With DFT-r2SCAN, we obtain for RhPt6Zn [P4/mmm, No. 123] a nearest neighbours (Pt–Pt) of 2.76 Å, a nearest neighbours (Pt–Zn) of 2.76 Å and a nearest neighbours (Rh–Pt) of 2.76 Å.